Simulation summary

a free-standing (110) film of 8 cation layers cut from monoclinic (P21/c) Hf0.5Zr0.5O2, Hf and Zr in alternate planes, with 3 × (O added as a peroxide) on each face per 38 Å² cell; r2SCAN+rVV10 (remark: not checked against measurements); ⟨q_Bader⟩ of cations in cation layer 1 (numbered from the higher-E_vac side) 2.62 e; ⟨q_Bader⟩ of cations in cation layer 2 (numbered from the higher-E_vac side) 2.64 e; ⟨q_Bader⟩ of cations in cation layer 3 (numbered from the higher-E_vac side) 2.66 e; ⟨q_Bader⟩ of cations in cation layer 4 (numbered from the higher-E_vac side) 2.66 e; ⟨q_Bader⟩ of cations in cation layer 5 (numbered from the higher-E_vac side) 2.66 e; ⟨q_Bader⟩ of cations in cation layer 6 (numbered from the higher-E_vac side) 2.66 e
isolated slab of 10 cation layers cleaved from bulk rutile GeO2 (P42/mnm) along the (001) plane, 2×2 cell, with 4 HF taken up on each face per 78 Å² cell; r2SCAN+rVV10 (remark: not checked against measurements); layer-averaged cation Bader charge (cation layer 1 from the surface, mean of top and bottom) 2.54 e; layer-averaged cation Bader charge (cation layer 2 from the surface, mean of top and bottom) 2.61 e; layer-averaged cation Bader charge (cation layer 3 from the surface, mean of top and bottom) 2.59 e; layer-averaged cation Bader charge (cation layer 4 from the surface, mean of top and bottom) 2.59 e; layer-averaged cation Bader charge (cation layer 5 from the surface, mean of top and bottom) 2.59 e